Task: estimate the r2SCAN result for SrPdAs [No. 194].
Answer: temperature coefficient of resistivity at room temperature 0.35 % per K, 77 K resistivity 6.3 uOhm cm, 8 nm wire resistivity at room temperature along the best of three axes 31 uOhm cm, current-weighted carrier mean free path ℓ (300 K) 5.5 nm, transport relaxation time τtr (Drude model, 300 K) 7.2 fs and electronic thermal conductivity LσT at room temperature (Wiedemann–Franz) 23 W/(m·K)